Within HSE06 ΔSCF on r2SCAN+rVV10 geometries, an Al atom (in C12H31AlN3; bonded to 3 N, and to O of the surface) of reacted Al(NEt2)3 (turned into C12H31AlN3 (with H from the slab, on O)) on α-cristobalite SiO<sub>2</sub>(101) with 4.9 Q³ silanols/nm² (adsorbate coverage of 0.61 per nm²) (remark: not checked against measurements; other products may be lower) is found to have a core-level Al 2p3/2 binding-energy shift (relative to Al bonded to 3 N in gaseous Al(NEt2)3) of 0.58 eV.
A surface Al atom (bonded to 5 O; 1.5 Å below the adsorbate-free surface's top heavy atom) beside reacted SiMe2(NMe2)2 (split into C4H12NSi (on Al and O) and C2H6N (on Al)) on clean α-Al<sub>2</sub>O<sub>3</sub>(0001) slab (adsorbate coverage of 0.73 per nm²) was studied in HSE06 ΔSCF on r2SCAN+rVV10 geometries (remark: its lab check passed, but had no case like this; other products may be lower), where its Al 2p3/2 core-level shift with respect to the substrate line equals 0.21 eV.
Within PBEsol ΔSCF on r2SCAN+rVV10 geometries, a surface Al atom (bonded to 6 Ru and 2 Al, and to Nb of the adsorbate; 0.3 Å below the adsorbate-free surface's top heavy atom) beside intact adsorbed NbCl5 on clean RuAl(110) surface (adsorbate coverage of 1.00 per nm²) (remark: its lab check passed, but had no case like this; at best metastable, as a reacted form is lower) is found to have an Al 2p3/2 core-level shift with respect to the substrate line of -0.23 eV.
Within PBEsol ΔSCF on r2SCAN+rVV10 geometries, an Al atom (in C3H9AlNO; bonded to O and N, and to 3 N of the surface) of the adsorbed product of the step N-AlMe(OiPr)* + NH3 → N-Al(NH2)(OiPr)* + CH4 (earlier: AlMe2(OiPr) monomer binds at N-H and loses Me as CH4) on β-Si<sub>3</sub>N<sub>4</sub>(0001) (6.0 NH<sub>2</sub>/nm², 6.0 NH/nm²) (adsorbate coverage of 0.67 per nm²) (remark: not checked against measurements; the product may have lower forms) is found to have an Al 2p3/2 XPS chemical shift with respect to Al bound to O and 2 C in gas-phase dimethylaluminium isopropoxide of -2.08 eV.
Within RPBE ΔSCF on r2SCAN+rVV10 geometries, a surface Al atom (bonded to 6 Ni and 4 Al, and to C of the adsorbate; level with the adsorbate-free surface's top heavy atom) beside reacted InMe3 (split into C2H6In (on Al and Ni) and CH3 (on Al and Ni)) on clean NiAl(110) surface (adsorbate coverage of 1.08 per nm²) (remark: its lab check passed, but had no case like this; other products may be lower) is found to have an Al 2p3/2 core-level shift with respect to the substrate line of 0.24 eV.
Within HSE06 ΔSCF on r2SCAN+rVV10 geometries, a surface Al atom (bonded to 3 N, and to Cl of the adsorbate; 0.1 Å below the adsorbate-free surface's top heavy atom) beside reacted SiCl4 (split into Cl3Si (on Al and N) and Cl (on Al)) on bare AlN(10-10) (coverage 1.08 per nm²) (remark: its lab check passed, but had no case like this; other products may be lower) is found to have an Al 2p3/2 core-level shift with respect to the substrate line of 0.47 eV.
Within RPBE ΔSCF on r2SCAN+rVV10 geometries, an Al atom (in C4H10Al; bonded to 2 C, and to 2 O of the surface) of reacted AlEt3 (split into C4H10Al (on O) and C2H5 (on Mo)) on Mo(110)-(2×1) with 0.5 ML of O in threefold hollow sites (adsorbate coverage of 0.89 per nm²) (remark: not checked against measurements; other products may be lower) is found to have a core-level Al 2p3/2 binding-energy shift (relative to Al bonded to 3 C in gaseous AlEt3, after adding the adsorbate-free surface's work function) of -0.86 eV.
Within RPBE ΔSCF on r2SCAN+rVV10 geometries, an Al atom (bonded to 3 C, and to O of the surface) of intact adsorbed AlEt3 on p(2×2)-O/Ir(111) (0.25 ML, fcc hollow) (adsorbate coverage of 0.98 per nm²) (remark: not checked against measurements; at best metastable, as a reacted form is lower) is found to have a core-level Al 2p3/2 binding-energy shift (relative to Al bonded to 3 C in gaseous AlEt3, after adding the adsorbate-free surface's work function) of -1.75 eV.
Within PBEsol ΔSCF on r2SCAN+rVV10 geometries, an Al atom (in C2H6Al; bonded to 2 C, and to 2 O of the surface) of reacted AlMe2Cl (split into C2H6Al (on O) and Cl (on Zn)) on hydroxylated w-ZnO(0001) with a bridging OH coverage of 5.6 nm⁻² (adsorbate coverage of 0.92 per nm²) (remark: not checked against measurements; the slab has an unscreened polarization field; other products may be lower) is found to have an Al 2p3/2 BE shift from the vapor-phase Me2AlCl value for Al with bonds to 2 C and Cl of -4.50 eV.
An Al atom (bonded to 3 Cl, and to O of the surface) of intact adsorbed AlCl3 on fully oxygen-covered TiN(111), with the O adatoms extending the N sublattice and a third of them carrying H (adsorbate coverage of 1.08 per nm²) was studied in r2SCAN ΔSCF on r2SCAN+rVV10 geometries (remark: not checked against measurements; an idealized termination), where its Al 2p3/2 binding energy shift relative to Al bonded to 3 Cl in gas-phase AlCl<sub>3</sub>, with the work function of the adsorbate-free surface added equals -3.81 eV, its initial-state Al 2p3/2 CLS vs Al bonded to 3 Cl in AlCl<sub>3</sub>(g), after adding Φ of the adsorbate-free surface equals -2.05 eV and its core-hole screening part of ΔE<sub>B</sub>(Al 2p3/2) relative to Al coordinated by 3 Cl in AlCl<sub>3</sub>(g), with the adsorbate-free work function Φ added equals -1.76 eV.
An Al atom (bonded to 3 O) of gaseous triisopropoxoaluminium (Al(OiPr)3) (in the isolated-molecule limit) was studied in HSE06 ΔSCF on r2SCAN+rVV10 geometries (remark: its lab check passed, but lacked some of these elements), where its Al 2p3/2 CLS relative to Al coordinated to 3 Cl in an isolated AlCl<sub>3</sub> molecule equals -2.75 eV.
Within RPBE ΔSCF on r2SCAN+rVV10 geometries, an Al atom (bonded to 3 C, and to 2 Ni of the surface) of intact adsorbed AlEt3 on NiSi(010) (clean surface, Pnma indexing, b = shortest axis) (adsorbate coverage of 0.89 per nm²) (remark: not checked against measurements; the thin slab distorts; the surface is metastable, as it has a lower form; at best metastable, as a reacted form is lower) is found to have a core-level Al 2p3/2 binding-energy shift (relative to Al bonded to 3 C in gaseous AlEt3, after adding the adsorbate-free surface's work function) of -1.98 eV.